Calculations on IrGe [No. 166] with PET-OMAD-S (machine-learned potential) (remark: without LO-TO splitting) yield a highest phonon wavenumber at q = 0 (without LO–TO splitting) of 232 cm-1.

With r²SCAN, we obtain for CuAgZnSiTe4 [I-4] a hole effective mass (harmonic mean over directions) of 0.180 m0, a highest Γ-point phonon frequency of the simulation cell of 340.2 cm-1 and a mixing energy relative to Cu2ZnSiTe4 and Ag2ZnSiTe4 in the I-42m structure of 4.827 meV atom⁻¹.

With LDA, we obtain for MnCu5 [No. 65] a density of states N(E) averaged over approximately EF ± 0.2 eV of 0.498 states/eV per atom, a spin polarization around the Fermi energy of -45.15 % and a largest local magnetic moment (spin contribution) of 3.413 μB.

Calculations on BaSe2S [No. 113] with mBEEF yield a calculated band gap Eg of 1.67 eV.

Calculations on BaAuMg2Si [No. 107] with r²SCAN yield an average volume per atom of 24.5 Å³ per atom.

Calculations on Cd2HgZnSe4 [R3m] with HSE06 yield a calculated band gap Eg of 1.00 eV.

With r²SCAN, we obtain for TaCuGe [No. 194] a density of states N(E) averaged over approximately EF ± 0.2 eV of 0.656 states/eV per atom, an orientationally averaged unscreened plasma frequency of 4.280 eV, an in-plane Drude plasma frequency of 3.506 eV, an ωp ∥ c of 5.511 eV, a direction-averaged resistivity scaling figure of merit (ρ0λ) of 12.09 10⁻¹⁶ Ω m² and a ρ0λ within the basal plane of 15.04 10⁻¹⁶ Ω m².

Calculations on TaRhNi [No. 194] with LDA yield a ΔEf of -0.44 eV atom⁻¹.

With PET-MAD-S 1.6 (machine-learned potential), we obtain for W6MoRh [No. 65] a softest optical mode frequency at q = 0 (negative if unstable) of 100.8 cm-1.

With HSE06, we obtain for MnP-type WP [Pnma] (+2% biaxial strain in the (010) plane, other dimensions held) (remark: without LO-TO splitting) a highest phonon wavenumber at q = 0 (without LO–TO splitting) of 408 cm-1.

Calculations on NaO2F2 [No. 12] with vdW-DF3-opt2 yield a density of states N(E) averaged over approximately EF ± 0.2 eV of 0.439 states/eV per atom.

Calculations on tetragonal silicon(IV) sulfide ((001) biaxial strain, ε = -1.6%) with PET-OMat-S (machine-learned potential) yield a softest optical mode frequency at q = 0 (negative if unstable) of 110.7 cm-1, a mean κ_lat (T = 300 K) of 11.09 W/(m·K), a basal-plane (⊥ c) lattice thermal conductivity at T = 300 K of 10.14 W/(m·K), a lattice contribution to the c-axis thermal conductivity at 300 K of 12.99 W/(m·K) and an orientation-averaged phonon thermal conductivity at 300 K for isotopically pure material of 11.24 W/(m·K).